Calculated properties

Calculations on a Xe atom (no bond to the surface) of reacted XeF2 (split into Xe (with no bond to the surface), F (on P) and F (on In)) on InP(110) (clean surface) (coverage 0.68 per nm²) with PBEsol ΔSCF on r²SCAN+rVV10 geometries (remark: its lab check passed, but had no case like this; other products may be lower) yield a Xe 3d5/2 core-level binding energy (CLBE, from the surface's pre-adsorption vacuum level, aligned to one measured peak) of 675.24 eV.
Calculations on one impact of a neutral 8 eV He atom on bare W(100) surface (incident along the normal, on a line that passes 0.93 Å from W at the top and 1.44 Å from W 1.5 Å below the top, slab at 0 K, depths below the host's highest atom, negative above it) with r²SCAN molecular dynamics (remark: one trajectory, not a mean) yield a total kinetic energy of the slab atoms after 90.5 fs of 0.11 eV.
With r²SCAN+rVV10, we obtain for wurtzite AlN with Sc on 8.33% of the cation sites ((0001) film at +1% biaxial strain, one quasi-random Al44Sc4N48 cell, uniform polarization reversal through the layered hexagonal structure) (remark: this method missed its lab check; real films switch at far lower fields) an intrinsic coercive field from the maximum slope of the switching path, forward of 30.5 MV/cm and an intrinsic coercive field from the maximum slope of the switching path, backward of 30.5 MV/cm.
With HSE06, we obtain for polar orthorhombic (Pca21) Hf0.5Zr0.5O2 with In on 3.12% of the cation sites and Ta on 3.12% of the cation sites (stress-free, one quasi-random Hf15Zr15InTaO64 cell, single domain, axis 1 the long one and 3 along the polarization as counted from fluorite) (remark: not checked against measurements) a piezo coefficient d33 of -1.7 pm/V, a piezo coefficient d31 of -5.0 pm/V, a piezo coefficient d32 of -1.7 pm/V, a piezo coefficient d15 of -4.1 pm/V, a piezo coefficient d24 of 6.1 pm/V and a d33,f (clamped film, along c) of -3.47 pm/V.
With B2GP-PLYP-D3(BJ)//ωB97X-D3(BJ), we obtain for gaseous TaMe (name: methyltantalum) a ΔE$_{elec}$ (quintet − triplet) of 0.44 eV.
With r²SCAN+rVV10//rev-vdW-DF2, we obtain for the reaction CCCC* → CCC* + C* on Ni-terminated δ-Ni2Si(100) (axes b < a < c) (remark: not checked against measurements) a reaction energy with each species adsorbed separately of 0.80 eV.
Calculations on the etch step *AlF + HF(g) → *AlF-F + H (on 1 N) (HF splitting its H-F bond) on AlN(0001), with three F for every four top Al atoms (at a site with one N that starts bonded to Al at 1.91, Al at 1.91, Al at 1.91 and Al at 1.91 Å, 1.00 nm² cell) with rev-vdW-DF2//r²SCAN+rVV10 (remark: not checked against measurements; a higher saddle may lie on the way; the polar slab has an unscreened field; the saddle covers only a later part of the step; the saddle covers only part of the step) yield a reverse barrier height of 0.67 eV.
Calculations on Zn substituting for C in 4H-SiC (4H polytype, hexagonal (h) C site, charge +1, 3 unpaired electrons, no free-carrier scattering, averaged over directions) with r²SCAN + T-matrix and Boltzmann transport (remark: this method missed its lab check on dopants that give free carriers; the defect's scattering is probably a little low; leaves out scattering by the defect's spin or reorientation) yield a defect concentration giving Δκ$_L$/κ$_L$,0 = −10% at room temperature of 1.6e+18 cm^-3 and a defect concentration giving Δκ$_L$/κ$_L$,0 = −50% at room temperature of 5.1e+19 cm^-3.
Calculations on the gas-phase reaction InCl2(OSiH3) → InCl(OSiH3) + Cl with a collision-limit estimate on ωB97M(2)//PBE0-D3(BJ) (remark: not checked against measurements) yield an upper limit of log10 k∞ (k∞ in s⁻¹) at 200 °C of -22.9, an upper limit of log10 k∞ (k∞ in s⁻¹) at 300 °C of -15.9 and an upper limit of log10 k∞ (k∞ in s⁻¹) at 400 °C of -11.0.
Calculations on bare Cu(110) following bromine adsorption, 1.4 × 10¹⁴ cm⁻² Br added (0.72 nm² cell) with r²SCAN+rVV10 yield a mean net atomic charge (Bader) before modification, surface Cu that gains 1 added Br neighbors of 0.00 e, a post-modification mean Bader charge of surface Cu bound to 1 added Br of 0.17 e, a mean interatomic distance, prior to modification, along the Cu–Cu back bonds that stay intact, for surface Cu binding 1 added Br of 2.474 Å and an average length of the unbroken Cu–Cu back bonds after surface modification, for surface Cu atoms with 1 added Br attached of 2.514 Å.
With a collision-limit estimate on ωB97M-V//PBE0-D3(BJ) with Lindemann falloff, we obtain for the gas-phase reaction OCHNCO → HCO + NCO (remark: not checked against measurements) a log10 of the upper-bound first-order rate constant (s⁻¹) at 300 °C under 100 Pa of N$_2$ of -19.2.
With r²SCAN, we obtain for vacancy-mediated migration of Si in Ti$_2$AlN (No. 194) (on Al's site, paired with a vacancy of Al) (remark: not checked against measurements; activation energies built on it missed their lab check) an E$_m$ in the (001) plane of 0.83 eV and a maximum saddle-point energy of the dopant-moving jumps, with the lowest dopant–vacancy pair as zero of 0.61 eV.
Calculations on the gas-phase dissociation Ru(CO)3(PF3)⁺ → Ru(CO)2(PF3) + CO⁺ with ωB97M-V//ωB97X-D3(BJ) (remark: not checked against measurements) yield a 0 K dissociation energy of 8.65 eV.
Calculations on the gas-phase dissociative ionization e⁻ + Te(OH)(OMe) → Te(OH) + OCH3⁺ (rearranged) + 2 e⁻ with PBE0-D3(BJ)//ωB97X-D3(BJ) (remark: not checked against measurements) yield a thermochemical reaction threshold ΔE(0 K) of 9.57 eV.
Calculations on perovskite SrTiO$_3$ with 1 Sr replaced by Ba in a supercell of 4 formula units ((001) film at +1% biaxial strain, space group Pm, pseudocubic axes a ≤ b) with LDA (remark: not checked against measurements; for one orientation of the dopants) yield a cell parameter a of 3.918 Å, a b-axis length of 3.918 Å, a unit cell parameter c of 3.851 Å, a volume per f.u. of 59.11 Å3 and a ⟨B–X–B⟩ angle (B = octahedral cation, X = bridging anion) of 173.9 °.
With ωB97M-V//ωB97X-D3(BJ), we obtain for the gas-phase dissociation TaCl4(NEtMe)⁻ → TaCl3(NEtMe)⁻ + Cl (remark: not checked against measurements; a ground state's spin is unsure; spin-contaminated) a 0 K dissociation energy of 4.69 eV.
Calculations on an O atom (bonded to 1 Ga and 2 Zn at 1.79 to 1.94 Å) (the lower in coupling of 2 such) in amorphous In-Ga-Zn oxide (In:Ga:Zn = 3:1:1) (defect-free, quenched sample 4) with r²SCAN (remark: such values missed their lab check; a learned potential made the glass) yield a C_Q (e²qQ/h) of ¹⁷O of 4.50 MHz and a quadrupolar asymmetry parameter η$_Q$ of 0.79.
Calculations on the aqueous cleavage of the Al-N bond of [Al(OH)3-NH2]⁻ (a cluster model of AlN in an alkali) by F⁻ (3 further explicit waters, etchant at 1 mol/L, a path on which the metal first binds the new group) with r²SCAN-D4/SMD//B3LYP-D4 (remark: this method missed its lab check; continuum solvation is poor at so high a charge; the metal has fewer neighbors than in many solids, so may react far more easily than its film; the metal may hold too few waters; ωB97M-V's barriers on metals are below measured ones) yield an overall free-energy barrier ΔG‡ (25 °C, largest climb from the reactants or any earlier minimum) of 39.4 kJ mol⁻¹ and a decadic logarithm of the Eyring–Polanyi rate per bond in s⁻¹ at 25 °C with etchant at 1 mol dm⁻³ of 5.9.
Calculations on the reaction O-H* + HfCpCl3 → O-HfCl3* + CpH (HfCpCl3 = trichloro(cyclopentadienyl)hafnium) on monoclinic ZrO$_2$($\bar{1}$11), hydroxylated (4.5 bridging OH per nm²) (1.33 nm² cell, gas at 10 Pa) with transition-state theory on rev-vdW-DF2//r²SCAN+rVV10 (remark: this method missed its lab check on sticking probabilities; a higher saddle may lie on the way; includes a rearrangement of the surface) yield a log10 of the net rate per site in s⁻¹ at 150 °C, for this reaction in the absence of competing ones of 3.3, a log10 of the net rate per site in s⁻¹ at 250 °C, for this reaction in the absence of competing ones of 4.1, a log10 of the net rate per site in s⁻¹ at 350 °C, for this reaction in the absence of competing ones of 4.1 and a log10 of the net rate per site in s⁻¹ at 450 °C, for this reaction in the absence of competing ones of 4.0.
Calculations on vacancy-compensated Co-doped Pca2₁ Hf$_{0.5}$Zr$_{0.5}$O$_2$, Co on 3.12% of cation sites and vacancies on 1.56% of O sites (stress-free, one quasi-random Zr16Hf15CoO63 cell) with r²SCAN (remark: not checked against measurements) yield a unit-cell parameter a of 5.258 Å, a b-axis lattice constant of 5.049 Å and a c lattice parameter of 5.088 Å.
With transition-state theory on rev-vdW-DF2//r²SCAN+rVV10, we obtain for the reaction PH3(g) → PH2* + H* (dissociative adsorption) at the two atoms of one dimer (bare Si and bare Si) on Si$_{0.75}$Ge$_{0.25}$ (001) 2x1, clean, fully strained to Si, in-plane strain −1.0% (2.36 nm² cell) (remark: r2SCAN+rVV10 missed its lab check on barriers; one random arrangement of the alloy) a log10 of the rate in s⁻¹ per unoccupied site for gas-phase reactant at 1 Torr crossing the barrier at 400 °C of 4.6, a log10 of the rate in s⁻¹ per unoccupied site for gas-phase reactant at 1 Torr crossing the barrier at 600 °C of 4.1, a log10 of the rate in s⁻¹ per unoccupied site for gas-phase reactant at 1 Torr crossing the barrier at 800 °C of 3.9, a log10 of the rate in s⁻¹ per unoccupied site for gas-phase reactant at 1 Torr crossing the barrier at 1000 °C of 3.7, a lg(k/s⁻¹), adsorbed state → TS, at 400 °C of 6.7 and a lg(k/s⁻¹), adsorbed state → TS, at 600 °C of 8.1.
Calculations on C on Si's site next to interstitial H in diamond cubic Si (Fd-3m) (charge 0, C3v symmetry, local vibrational mode: the 2nd highest of 4, a bend or wag of H across its bond to C, 2-fold degenerate) with r²SCAN yield a harmonic vibrational frequency of 947 1/cm, a harmonic mode frequency ω (64-site supercell, Brillouin zone sampled at one point) of 952 1/cm and a harmonic frequency with ¹³C substituted for ¹²C at the defect C atom of 944 1/cm.
Calculations on Pca21-phase ZrO$_2$ doped with 6.25% Al and 3.12% Ge (cation-site basis) and containing 1.56% compensating O vacancies (O-site basis) (stress-free, one quasi-random Zr29Al2GeO63 cell, single domain, axis 1 the long one and 3 along the polarization as counted from fluorite) with LDA (remark: not checked against measurements; the polar phase is strongly distorted) yield an e33 piezoelectric coefficient of -1.65 C/m2, an e31 piezoelectric coefficient of -0.76 C/m2, an e32 piezoelectric coefficient of -2.05 C/m2, an e15 piezoelectric coefficient of -0.17 C/m2 and an e24 piezoelectric coefficient of 1.12 C/m2.
Calculations on an O atom (of a hydroxyl; neighbours Ga at 1.85 Å (which has 4 O), Zn at 2.04 Å (3 O); H at 0.984 Å; 0.98 Å from the defect) at interstitial H (charge -1; as a hydroxyl; nearest metals Ga at 2.3 Å, Zn at 2.6 Å, Ga at 2.7 Å, Ga at 3.0 Å and In at 3.6 Å) in a-InGaZnO$_4$ at a low density of 5.24 g/cm³ with LAK ΔSCF on r²SCAN geometries (remark: a learned potential made the glass; metals trap two of the electrons, and in HSE06 such forms are almost never as stable as charge +1; without the cell's charged background, about 0.2 eV higher per unit of positive charge) yield an E$_B$(O 1s) − ⟨E$_B$(O 1s, defect-free film)⟩ of 1.61 eV.
Calculations on P interstitial migration in RuAl (No. 221) (under 1 bar of P2, as if the solution stayed dilute and no compound formed) with r²SCAN+rVV10 + harmonic transition-state theory on rescaled r²SCAN geometries and vibrations (remark: not checked against measurements) yield a log₁₀[Φ/(atoms m⁻¹ s⁻¹)] at 100 °C of -11.0, a log₁₀[Φ/(atoms m⁻¹ s⁻¹)] at 400 °C of 1.7 and a log₁₀[Φ/(atoms m⁻¹ s⁻¹)] at 800 °C of 7.6.
Calculations on the gas-phase reaction [Mo(OH)5]2 → 2 Mo(OH)5 with a collision-limit estimate on r²SCAN-D4//PBE0-D3(BJ) (remark: not checked against measurements; a ground state's spin is unsure) yield an upper limit of log10 k∞ (k∞ in s⁻¹) at 200 °C of 12.1.
Calculations on the aqueous cleavage of the In-P bond of InCl2(H2O)-PH2 (a cluster model of InP) by HBr (3 further explicit waters, etchant at 1 mol/L, its parts already together, a path on which the metal first binds the new group) with LC-ωPBE-D3(BJ)/SMD//B3LYP-D4 (remark: this method missed its lab check; includes the metal's uptake of water; the metal may hold too few waters) yield a Gibbs energy ΔG of the post-reactive complex relative to the reactants at infinite separation (25 °C) of -33.1 kJ mol⁻¹.
With r²SCAN, we obtain for an In atom (bonded to 6 O at 2.03 to 2.32 Å) in amorphous-phase In$_2$O$_3$ (defect-free, quenched sample 2) (remark: such values missed their lab check, which had only other elements; a learned potential made the glass) a ¹¹⁵In NMR quadrupolar coupling parameter C_Q of -260 MHz and a quadrupolar asymmetry parameter η$_Q$ of 0.70.
Calculations on an N atom (in C7H11HfN; bonded to 2 C and Hf, and to Hf of the surface) of the adsorbed product of the step O-H* + O-Hf(C5H5)(NMe2)2* → (O)2Hf(C5H5)(NMe2)* + HNMe2 (earlier: HfCp(NMe2)3 binds at O-H and loses NMe2 as HNMe2) on hydroxylated monoclinic HfO$_2$ ($\bar{1}$11) facet with 2.3 terminal OH and 2.3 μ-OH groups per nm² (coverage 0.76 per nm²) with PBEsol ΔSCF on r²SCAN+rVV10 geometries (remark: its lab check passed, but had no case like this; the product may have lower forms) yield a N 1s core-level binding energy (CLBE, from the surface's pre-adsorption vacuum level, aligned to one measured peak) of 403.24 eV.
Calculations on the reaction Cl* + H* → HCl(g) (recombinative desorption) at the two atoms of one dimer (Si-Cl and Si-H) on otherwise clean Si$_{0.25}$Ge$_{0.75}$(001)-2×1 (2.51 nm² cell) with HSE06-D3(BJ)//r²SCAN+rVV10 (remark: r2SCAN+rVV10 missed its lab check on barriers; a lower path may exist; no saddle was found; one random arrangement of the alloy) yield an activation energy of 2.79 eV.
Calculations on a Pt interstitial in PtAl$_2$ (No. 225) with PBEsol + transition-state theory with r²SCAN vibrations (remark: the same calculation in r2SCAN missed its lab check on diffusion in compounds) yield a base-10 logarithm of the defect diffusivity in cm²/s at 300 °C of -23.3.
Calculations on defect complex of an oxygen vacancy and an added hydrogen atom near the a-HfO$_2$/a-InGa$_3$Zn$_2$O$_8$ heterointerface (0.7 Å into the amorphous InGa3Zn2O8 from interface 1) with HSE06 (remark: one site in one model; a metastable level; the passivant doesn't stay bonded at the defect; this method missed its lab check) yield a thermodynamic transition level ε(+2/+1) relative to the valence band maximum of amorphous InGa$_3$Zn$_2$O$_8$ of 1.88 eV.